Calculated properties

Compound, System, Functional, Remark, ⁶⁹Ga isotropic HFC constant [MHz], ⁶⁹Ga principal hyperfine coupling (smallest in magnitude) [MHz], ⁶⁹Ga HFC tensor principal value of intermediate magnitude [MHz], Principal value of A(⁶⁹Ga) with the largest magnitude [MHz]
a-InGaZnO₄ model prepared by cooling at 3 K/ps, "Ga atom (neighbours O at 1.80, 1.82 and 1.83 Å; nearest metal Ga at 2.59 Å; 1.74 Å from the defect) at an O vacancy holding one H (charge 0; as H on metal; the missing O was bonded to 3 Ga; nearest metals Ga at 1.7 Å, Ga at 1.9 Å, Ga at 2.2 Å, Ga at 3.0 Å and Zn at 3.4 Å)", LAK on r²SCAN geometries, not checked against measurements; a learned potential made the glass; the isotropic part lacks core polarization; this form is never the stable one in HSE06, 547, 490, 495, 654
amorphous InGaO_x (In/Ga = 1/2), "Ga atom (neighbours O at 1.81, 1.84, 1.86 and 1.87 Å; nearest metal Ga at 2.93 Å; 7.22 Å from the defect) at an O vacancy holding one H (charge 0; as H on metal; the missing O was bonded to 4 Ga; nearest metals Ga at 1.7 Å, Ga at 2.0 Å, Ga at 2.1 Å, Ga at 2.1 Å and Ga at 3.3 Å)", LAK on r²SCAN geometries, not checked against measurements; a learned potential made the glass; the isotropic part lacks core polarization; this form is never the stable one in HSE06, 49.7, 46.9, 47.1, 55.1
amorphous Ga-Zn oxide (Ga:Zn = 5:1), "Ga atom (neighbours O at 1.79, 1.87 and 1.94 Å; nearest metal Ga at 3.01 Å; 1.7 Å from the defect) at an O vacancy (charge +1; the missing O was bonded to 3 Ga; nearest metals Ga at 1.5 Å, Ga at 1.7 Å, Ga at 3.0 Å, Ga at 3.2 Å and Ga at 3.6 Å)", LAK on r²SCAN geometries, not checked against measurements; a learned potential made the glass; the isotropic part lacks core polarization; this form is never the stable one in HSE06, 751, 699, 704, 850